compound	space group	case	functional	remark	relative energy vs. Fm-3m ordering [meV per atom]
Cs2PbSnBr6	P4/mmm	P4/mmm order with 33% unlike pairs	r²SCAN+D3(BJ)	doubtful: it includes the strain energy of another functional's geometry	0.391